Calculations on Ga₂Al₄N₃As₃ (space group Cm) with PET-MAD-S 1.6 (machine-learned potential) yield a lowest ω_opt(Γ) (< 0 if imaginary) of 70.87 cm⁻¹.